a-Ga-Zn-O (cation ratio Ga:Zn = 1:2), O atom (bonded to 1 Ga and 3 Zn; 3.09 Å from the defect) at interstitial H (charge -1; as H on metal; nearest metals Zn at 1.6 Å, Zn at 1.6 Å, Ga at 3.0 Å, Zn at 3.5 Å and Zn at 3.6 Å) | r²SCAN (remark: not checked against measurements; a learned potential made the glass; usually not the lowest form at this charge; includes a lasting rearrangement of the glass; without the cell's charged background, about 0.2 eV higher per unit of positive charge; with the core hole its sign may differ) | ΔEB(O 1s, initial state) with respect to the pristine-film O average 0.46 eV | initial-state oxygen 1s core-electron binding energy minus that of the same atom without the defect 0.11 eV
amorphous In-Ga-Zn-O (In:Ga:Zn = 3:1:1), O atom (bonded to 3 In and 1 Ga; 3.84 Å from the defect) at interstitial H (charge -1; as H on metal; nearest metals Zn at 1.9 Å, In at 1.9 Å, In at 2.1 Å, In at 3.1 Å and In at 3.2 Å) | r²SCAN (remark: not checked against measurements; a learned potential made the glass; usually not the lowest form at this charge; includes a lasting rearrangement of the glass; without the cell's charged background, about 0.2 eV higher per unit of positive charge; with the core hole its sign may differ) | ΔEB(O 1s, initial state) with respect to the pristine-film O average -0.12 eV | initial-state oxygen 1s core-electron binding energy minus that of the same atom without the defect 0.08 eV
amorphous In-Ga-Zn-O (In:Ga:Zn = 2:1:2), O atom (bonded to 1 Ga and 2 Zn; 2.76 Å from the defect) at an O vacancy (charge +2; the missing O was bonded to 2 In and 1 Zn; nearest metals In at 1.7 Å, In at 2.4 Å, Zn at 2.8 Å, Ga at 3.1 Å and Zn at 3.5 Å) | r²SCAN (remark: not checked against measurements; a learned potential made the glass; without the cell's charged background, about 0.2 eV higher per unit of positive charge; with the core hole its sign may differ) | ΔEB(O 1s, initial state) with respect to the pristine-film O average 0.04 eV | initial-state oxygen 1s core-electron binding energy minus that of the same atom without the defect 0.44 eV
amorphous In-Ga-Zn-O (In:Ga:Zn = 1:3:2), O atom (bonded to 3 Ga and 1 Zn; 3.67 Å from the defect) at interstitial H (charge +1; as a hydroxyl; nearest metals Ga at 2.5 Å, Ga at 2.5 Å, Ga at 3.3 Å, Zn at 3.4 Å and Ga at 3.5 Å) | r²SCAN (remark: not checked against measurements; a learned potential made the glass; without the cell's charged background, about 0.2 eV higher per unit of positive charge; with the core hole its sign may differ) | ΔEB(O 1s, initial state) with respect to the pristine-film O average 0.89 eV | initial-state oxygen 1s core-electron binding energy minus that of the same atom without the defect 0.15 eV
a-Ga-Zn-O (cation ratio Ga:Zn = 1:1), O atom (bonded to 1 Ga and 2 Zn; to 2 Ga and 1 Zn without the defect; 3.11 Å from the defect) at an O vacancy (charge +2; the missing O was bonded to 1 Ga and 2 Zn; nearest metals Zn at 2.5 Å, Zn at 2.5 Å, Ga at 2.8 Å, Ga at 3.1 Å and Ga at 3.4 Å) | r²SCAN (remark: not checked against measurements; a learned potential made the glass; includes a lasting rearrangement of the glass; without the cell's charged background, about 0.2 eV higher per unit of positive charge; with the core hole its sign may differ) | ΔEB(O 1s, initial state) with respect to the pristine-film O average -0.14 eV | initial-state oxygen 1s core-electron binding energy minus that of the same atom without the defect -0.27 eV
amorphous In-Zn oxide (In:Zn = 1:3), O atom (bonded to 3 In; to 3 In and 1 Zn without the defect; 1.98 Å from the defect) at interstitial H (charge -1; as a hydroxyl; nearest metals In at 2.4 Å, In at 2.5 Å, Zn at 2.6 Å, Zn at 2.8 Å and In at 3.0 Å) | r²SCAN (remark: not checked against measurements; a learned potential made the glass; it may ionize in a larger cell; metals trap two of the electrons, and in HSE06 such forms are almost never as stable as charge +1; without the cell's charged background, about 0.2 eV higher per unit of positive charge; with the core hole its sign may differ) | ΔEB(O 1s, initial state) with respect to the pristine-film O average -0.36 eV | initial-state oxygen 1s core-electron binding energy minus that of the same atom without the defect 0.11 eV
amorphous In-Ga oxide (In:Ga = 1:1), O atom (bonded to 3 In and 1 Ga; 3.28 Å from the defect) at an O vacancy (charge +2; the missing O was bonded to 3 In and 1 Ga; nearest metals In at 2.4 Å, In at 2.4 Å, Ga at 2.5 Å, In at 2.6 Å and Ga at 3.1 Å) | r²SCAN (remark: not checked against measurements; a learned potential made the glass; includes a lasting rearrangement of the glass; without the cell's charged background, about 0.2 eV higher per unit of positive charge; with the core hole its sign may differ) | ΔEB(O 1s, initial state) with respect to the pristine-film O average 0.23 eV | initial-state oxygen 1s core-electron binding energy minus that of the same atom without the defect -0.02 eV
a-In-Zn-O (cation ratio In:Zn = 1:2), O atom (bonded to 5 Zn; 2.59 Å from the defect) at interstitial H (charge -1; as H on metal; nearest metals Zn at 1.6 Å, In at 1.8 Å, Zn at 2.4 Å, Zn at 2.9 Å and Zn at 3.1 Å) | r²SCAN (remark: not checked against measurements; a learned potential made the glass; usually not the lowest form at this charge; without the cell's charged background, about 0.2 eV higher per unit of positive charge; with the core hole its sign may differ) | ΔEB(O 1s, initial state) with respect to the pristine-film O average 0.26 eV | initial-state oxygen 1s core-electron binding energy minus that of the same atom without the defect -0.30 eV